First-principles data

Ga2Sc (space group P6/mmm) / LDA (remark: doubtful: it includes the strain energy of another functional's geometry) / formation energy: -0.61 eV per atom
Sn2ZnMgSb4 (space group I-4), SL with (m, n) = (3, 3) / r²SCAN / volume: 33.1 Å³ per atom
Na2GeO3 (space group Cmc21) / evGW0@r2SCAN / theoretical band gap: 6.21 eV
Zn4TeSSe2 (space group P2221), 2 + 2 superlattice / HSE06 / formation energy: -0.79 eV per atom
CaBaSeTe (space group P21/m) / PET-OMAD-S (machine-learned potential) / volume: 33.0 Å³ per atom
Ni3CoFe (space group R3m) / PBEsol / formation energy: 0.00 eV per atom
NbZrCN (space group Pmma) / r²SCAN / theoretical band gap: 0.00 eV
WZr2SiGe (space group Pmc21), SL with (m, n) = (2, 2) / PBEsol / theoretical band gap: 0.00 eV